Simulation summary

N2SiZn (11-20) (space group P3m1), film thickness 4.6 Å
functional: DFT-PBE
E_vac − E_CBM: 4.39 eV

Sb2Se3 (space group Pnma), two-dimensional structure, 3 monolayers
functional: PBE+D3(BJ)
E_vac − E_CBM: 4.20 eV
measured: Sb2Se3 (Pnma): electron affinity = 4.15 eV

Al2O3 (space group R3m), (11-20) surface, 4.5 Å film
functional: DFT-PBEsol
E_vac − E_CBM: 3.52 eV
measured: Al2O3 (phase not stated): electron affinity = 1.35 eV

GaInP2 (11-20) (space group P3m1), film thickness 10.0 Å
functional: DFT (r2SCAN)
E_vac − E_CBM: 3.82 eV

MoO4W (space group Cm), two-dimensional structure, 1-layer
functional: DFT (LDA)
E_vac − E_CBM: 5.63 eV

Bi2GeTe4 (space group R-3m), two-dimensional structure, 2 monolayers
functional: optB86b-vdW
E_vac − E_CBM: 4.38 eV

Hg2Te3Zn, (010)-oriented film, approximately 13 Å thick, {110} in cubic notation, with sulfur replacing the outermost tellurium
functional: RPBE+D3
E_vac − E_CBM: 4.49 eV

Na3S4Sb (0 0 1) (space group I-43m), film thickness 17.8 Å
functional: LAK
E_vac − E_CBM: 3.86 eV

BaS2Sn (0 1 0) (space group P21/c), film thickness 18.1 Å
functional: DFT (r2SCAN)
E_vac − E_CBM: 1.84 eV

O2Zr, (100)-oriented film, about 9 Å thick, with tin in place of the outermost zirconium
functional: DFT-PBE
E_vac − E_CBM: 5.18 eV

Cl4MnZn, two-dimensional structure
functional: hybrid DFT (HSE06)
E_vac − E_CBM: 3.33 eV

NbO4Y (1 0 0) (space group P21), film thickness 10.2 Å
functional: DFT (r2SCAN)
E_vac − E_CBM: 3.80 eV

CdS2Zn (11-20) (space group R3m), film thickness 7.9 Å
functional: PBE+D3(BJ)
E_vac − E_CBM: 3.98 eV

CsKTe3 (1 1 0) (space group Cmc21), film thickness 13.9 Å
functional: HSE06@PBE
E_vac − E_CBM: 3.53 eV

GeO4Sn (1 1 0) (space group I41md), film thickness 4.7 Å
functional: HSE06@PBE
E_vac − E_CBM: 6.00 eV

O2Sn (0001) (space group P3221), film thickness 6.4 Å
functional: PBE+D3
E_vac − E_CBM: 6.47 eV
measured: O2Sn (P42/mnm): electron affinity = 4.8 eV